Simulation summary

## elementary step CH3CH2I* + * → C2H5* + I* on Ru(0001)
RPBE//rev-vdW-DF2 results
remark: further bonds break past the saddle
forward barrier E_a,fwd, referenced to the adsorbed reactant: 0.16 eV
apparent activation energy relative to the gas-phase reactant: -0.28 eV

## conversion of the ring species cyclo[CH(O)CH2CH2CHCHCH]* to cyclo[CH(O)CH2CHCHCHCH]* with release of H* onto Rh(111)
rev-vdW-DF2 results
remark: this method missed its lab check
forward barrier E_a,fwd, referenced to the adsorbed reactant: 0.50 eV

## the reaction MoO2Br2* → MoOBr2* + O* on Mo(110) precovered with 14.3 Zn per nm², 1.12 nm² cell
RPBE//rev-vdW-DF2 results
remark: DFT didn't follow the whole path
forward barrier E_a,fwd, referenced to the adsorbed reactant: 1.25 eV
apparent activation energy relative to the gas-phase reactant: 1.33 eV
transition-state destabilization relative to the clean surface, both energies referenced to the gas (positive = less stable): 4.30 eV

## SiH3* → SiH2* + H* on the Si-terminated (10-11) surface of hexagonal MoSi2
optB88-vdW//rev-vdW-DF2 results
remark: the same calculation in rev-vdW-DF2 missed its lab check
forward barrier E_a,fwd, referenced to the adsorbed reactant: 0.01 eV

## bond-breaking step that turns adsorbed HfBr3 into adsorbed HfBr2 plus bromine adatom on Hf/N-terminated HfN(100)
optB88-vdW//rev-vdW-DF2 results
remark: the same calculation in rev-vdW-DF2 missed its lab check; the program warned about an electronic state
forward barrier E_a,fwd, referenced to the adsorbed reactant: 0.23 eV

## reaction Al(CH3CH(CH2)CH3)(dmap)* → Al(dmap)* + CH3CH(CH2)CH3* on Al/Ni-terminated NiAl(110), dmap: 1-dimethylamino-2-propoxide
rev-vdW-DF2 results
remark: this method missed its lab check
forward barrier E_a,fwd, referenced to the adsorbed reactant: 1.08 eV